First-principles data

AM05 gives TiMo<sub>7</sub> (Cmmm, No. 65) a density of states N(E) averaged over approximately E<sub>F</sub> ± 0.2 eV of 0.713 states/eV per atom.

r2SCAN predicts that V<sub>3</sub>Cr<sub>3</sub>Sb<sub>2</sub> (R32, No. 155) (same cell size and shape as V<sub>3</sub>Mo<sub>3</sub>Sb<sub>2</sub>) (remark: doubtful) has a density of states N(E) averaged over approximately E<sub>F</sub> ± 0.2 eV of 0.687 states/eV per atom, a degree of spin polarisation around E<sub>F</sub> of -9.79 % and a max. atomic spin moment m<sub>s</sub> of 3.061 Bohr magnetons.

TASK predicts that VNi<sub>7</sub>Ge<sub>2</sub> (I4/mmm, No. 139) (P = 4 GPa) has a density of states N(E) averaged over approximately E<sub>F</sub> ± 0.2 eV of 0.407 states/eV per atom.

LDA predicts that Ti<sub>3</sub>MoB<sub>4</sub> (R-3m, No. 166) has a density of states N(E) averaged over approximately E<sub>F</sub> ± 0.2 eV of 0.410 states/eV per atom.

WC predicts that TaMoW<sub>4</sub> (C2/m, No. 12) has a density of states N(E) averaged over approximately E<sub>F</sub> ± 0.2 eV of 0.418 states/eV per atom.

HSE06 gives Zr<sub>4</sub>PdNi (I422, No. 97) a density of states N(E) averaged over approximately E<sub>F</sub> ± 0.2 eV of 0.726 states/eV per atom.

rMS-RPBEl predicts that RaIrNiSe<sub>6</sub> (P-6m2, No. 187) (remark: doubtful: the cell's symmetry or starting geometry may have kept it from a lower structure) has a density of states N(E) averaged over approximately E<sub>F</sub> ± 0.2 eV of 0.418 states/eV per atom.

r2SCAN+rVV10 gives Ru<sub>3</sub>CoNiAl<sub>5</sub> (P4mm, No. 99) (P = 8 GPa) a density of states N(E) averaged over approximately E<sub>F</sub> ± 0.2 eV of 0.488 states/eV per atom.